chalcopyrite NaPN2 (space group I-42d, #122)
functional: r2SCAN meta-GGA
remark: signs depend on the cell's orientation
piezoelectric stress coefficient (e14): 0.38 C/m²
piezoelectric stress coefficient (e36): 1.61 C/m²

lithium hydrogen selenite (LiHSeO3) (space group P2_12_12_1, #19)
functional: r2SCAN meta-GGA
remark: signs depend on the cell's orientation
piezoelectric stress coefficient (e14): 0.04 C/m²
piezoelectric stress coefficient (e25): 0.09 C/m²
piezoelectric stress coefficient (e36): -0.05 C/m²